{"formula": "ZrNiAl-type SnPdLa", "case": "relaxed using the r2SCAN functional", "xc": "LAK + Boltzmann transport with a constant mean free path", "remark": "the same calculation in r2SCAN missed its lab check; so anisotropic that a polycrystal's value can lie far from the mean", "ordinary RH at 295 K (H ∥ a, low-field limit, negative if electron-like) [×10⁻¹⁰ m³/C]": 6.21, "weak-field ordinary Hall constant at 295 K for a c-axis field (positive if hole-like) [×10⁻¹⁰ m³/C]": -46.1, "orientation-averaged normal Hall coefficient at 295 K (low field, negative for n-type conduction) [×10⁻¹⁰ m³/C]": -11.2}
{"formula": "Au₃SrGe", "sg": "P4/nmm, tetragonal", "case": "relaxed using the r2SCAN functional", "xc": "r²SCAN with spin–orbit coupling + Boltzmann transport with a constant relaxation time", "remark": "the same calculation in r2SCAN missed its lab check on Hall coefficients for a constant mean free path", "ordinary RH at 295 K (H ∥ a, low-field limit, negative if electron-like) [×10⁻¹⁰ m³/C]": -1.68, "weak-field ordinary Hall constant at 295 K for a c-axis field (positive if hole-like) [×10⁻¹⁰ m³/C]": 0.111, "orientation-averaged normal Hall coefficient at 295 K (low field, negative for n-type conduction) [×10⁻¹⁰ m³/C]": -1.08}
{"formula": "Zr₃O", "sg": "P6₃22, hexagonal", "case": "relaxed using the r2SCAN functional", "xc": "r²SCAN with spin–orbit coupling + Boltzmann transport with a constant relaxation time", "remark": "the same calculation in r2SCAN missed its lab check on Hall coefficients for a constant mean free path; a component's sign depends on the scattering that is assumed; so anisotropic that a polycrystal's value can lie far from the mean", "ordinary RH at 295 K (H ∥ a, low-field limit, negative if electron-like) [×10⁻¹⁰ m³/C]": -0.700, "weak-field ordinary Hall constant at 295 K for a c-axis field (positive if hole-like) [×10⁻¹⁰ m³/C]": 9.85, "orientation-averaged normal Hall coefficient at 295 K (low field, negative for n-type conduction) [×10⁻¹⁰ m³/C]": 2.82}
{"formula": "Cu₂MgLa", "sg": "P6₃/mmc, hexagonal", "case": "relaxed using the r2SCAN functional", "xc": "HSE06 + Boltzmann transport with a constant mean free path", "remark": "the same calculation in r2SCAN missed its lab check; so anisotropic that a polycrystal's value can lie far from the mean", "ordinary RH at 295 K (H ∥ a, low-field limit, negative if electron-like) [×10⁻¹⁰ m³/C]": 2.37, "weak-field ordinary Hall constant at 295 K for a c-axis field (positive if hole-like) [×10⁻¹⁰ m³/C]": -0.670, "orientation-averaged normal Hall coefficient at 295 K (low field, negative for n-type conduction) [×10⁻¹⁰ m³/C]": 1.36}